Calculated properties

the reaction CH3CH2CH2C* → CH3CH2CHC* + H* on Pt(111) by r2SCAN+rVV10//rev-vdW-DF2 (remark: the same calculation in rev-vdW-DF2 missed its lab check) => activation energy from the adsorbed reactant 0.82 eV
HfZrO4 (P21), interstitial N, an ordered alloy by r2SCAN with HSE06 band edges (remark: a lower state may be missing; the host's gap may be too narrow) => charge-state transition level (-/3-) referenced to the VBM 3.25 eV, charge-state transition level (-/3-) under the CBM 2.45 eV
initially bare Si0.5Ge0.5(100), with buckled dimers (p(2×2)), after adsorbing 8.2 F per nm², reaction HF(g) → F(surface) + 1/2 H2(g), 1.23 nm² surface cell by rev-vdW-DF2//r2SCAN+rVV10 (remark: r2SCAN+rVV10 missed its lab check on metals; a rebuilt layer, which a real surface needn't reach; one random arrangement of the alloy) => mean ΔE_rxn from zero up to this coverage -1.57 eV
the aqueous cleavage of the Si-O bond of SiF3-OB(OH)3⁻ (a cluster model of borosilicate glass) by HF2⁻, 3 further explicit waters, etchant at 1 mol/L, associative path by LC-ωPBE-D3(BJ)/SMD//B3LYP-D4 (remark: this method missed its lab check; the change with temperature is unreliable; continuum solvation is poor at so high a charge) => log10(k_Eyring/s⁻¹) per bond at 80 °C with 1 mol/L etchant 5.1
a-HfO₂ with an OH site density of 6.7 sites/nm², reaction ZrCp(NMe2)3 → Zr(C5H5)(NMe2)2* + NMe2* (ZrCp(NMe2)3 = (cyclopentadienyl)tris(dimethylamido)zirconium), 1.19 nm² supercell by r2SCAN+rVV10 (remark: this method missed its lab check on barriers; a lower path may exist; includes a rearrangement of the surface; one patch of a glass that a learned potential made; the saddle may be that of another motion) => activation barrier from the adsorbed state 1.47 eV
Nb(110) with a terrace F density of 7.3 per nm², etch step *NbF2 + *F → NbF3(g) (the Nb is an adatom, and takes F from the terrace), 1.23 nm² surface cell by RPBE//r2SCAN+rVV10 (remark: not checked against measurements; the open-shell product is less sure) => Ea,overall (largest rise from any state to a later one, incl. desorption) 2.38 eV
clean Si(001)-2×1, reaction SiH4(g) → SiH3* + H* (dissociative adsorption; SiH3 goes to the Si atom and H to the Ga atom) at the two atoms of one dimer (bare Si and bare Ga), 2.36 nm² cell by r2SCAN+rVV10 => product-state bond length of the newly formed Si–Si bond 2.33 Å, H-Ga bond length of the newly formed bond in the product 1.55 Å
gas-phase dissociative ionization e⁻ + YMe2(OH) → YMe(OH) + CH3⁺ + 2 e⁻ by ωB97M-V//ωB97X-D3(BJ) (remark: not checked against measurements) => thermochemical threshold at 0 K 12.59 eV
CdI2-type hafnium disulphide, yttrium dopant on a hafnium site (YHf) by r2SCAN+rVV10 with HSE06 band edges + a hydrogenic model with r2SCAN's band mass (remark: this method missed its lab check) => charge-state transition level (0/-) referenced to the VBM 0.03 eV, charge-state transition level (0/-) under the CBM 1.82 eV
the reaction BH* → B* + H* on Mo(321) by rev-vdW-DF2 (remark: not checked against measurements) => surface reaction energy ΔE, each adsorbate in its own cell -0.02 eV
polar orthorhombic (Pca21) ZrO2 with Ti on 6.25% of the cation sites, clamped to the polar phase's (001) plane at -3% biaxial strain, in its own lowest orientation, one quasi-random Zr30Ti2O64 cell by r2SCAN+rVV10 => cell volume per cation 33.16 Å3, average biaxial film stress σf (compressive negative) -4.3 GPa
amorphous SiO2 with 4.1 OH per nm², surface O atom (bonded to Si, and to Si of the adsorbate; 0.4 Å below the adsorbate-free surface's top heavy atom) beside the adsorbed product of the step O-H* + SiMe2(NMe2)2 → O-SiMe(NMe2)2* + CH4, coverage 0.69 per nm² by r2SCAN ΔSCF on r2SCAN+rVV10 geometries (remark: its lab check passed, but had no case like this; one small patch, and a learned potential made the glass; the surface is metastable, as it has a lower form; the product may have lower forms) => O 1s core-electron binding energy (CEBE) from the adsorbate-free substrate's vacuum level on a scale anchored to one measured line 537.75 eV, O 1s binding energy shift relative to the substrate peak -0.45 eV, initial-state part of BE(O 1s) − BE(substrate O 1s) -0.41 eV, O 1s XPS shift due to final-state effects, measured from the substrate's own peak -0.04 eV